First-principles data

gaseous Mo(CO)5(PMe3), name: pentacarbonyl(trimethylphosphine)molybdenum
functional: G0W0@ωB97X-D3(BJ)//ωB97X-D3(BJ)
remark: not checked against measurements
binding energy of occupied level 13 (counted from the highest, with levels of like energy grouped): 15.6 eV
binding energy of occupied level 14 (counted from the highest, with levels of like energy grouped): 16.0 eV
binding energy of occupied level 15 (counted from the highest, with levels of like energy grouped): 18.2 eV
binding energy of occupied level 16 (counted from the highest, with levels of like energy grouped): 18.3 eV
binding energy of occupied level 17 (counted from the highest, with levels of like energy grouped): 18.4 eV
binding energy of occupied level 18 (counted from the highest, with levels of like energy grouped): 18.8 eV

gaseous Cu(OH)2, name: dihydroxocopper
functional: G0W0@ωB97X-D3(BJ)//ωB97X-D3(BJ)
remark: not checked against measurements
binding energy of occupied level 13 (counted from the highest, with levels of like energy grouped): 15.0 eV
binding energy of occupied level 14 (counted from the highest, with levels of like energy grouped): 16.2 eV
binding energy of occupied level 15 (counted from the highest, with levels of like energy grouped): 17.4 eV
binding energy of occupied level 16 (counted from the highest, with levels of like energy grouped): 30.1 eV
binding energy of occupied level 17 (counted from the highest, with levels of like energy grouped): 30.6 eV